Calculated properties

Crystal	System	Theory	Remark	EB(Ir 4f7/2) (EF = 0, calibrated to one experimental line) [eV]	Ir 4f7/2 core-level shift with respect to the substrate line [eV]	Initial-state Ir 4f7/2 chemical shift referenced to the substrate signal [eV]	Final-state (screening) contribution to the Ir 4f7/2 binding energy shift from the substrate line [eV]
Ir(111) slab with a p(2×2) array of O adatoms in threefold fcc positions (¼ monolayer)	surface Ir atom (bonded to 9 Ir, and to C of the adsorbate; 1.3 Å below the adsorbate-free surface's top heavy atom; one of 3 alike) beside reacted hexafluorobutadiene (split into F (on Ir) and C4F5 (on Ir and O)), surface coverage 0.98 nm⁻²	r2SCAN ΔSCF on r2SCAN+rVV10 geometries	its lab check passed, but had no case like this; other products may be lower	60.72	-0.09	-0.28	0.19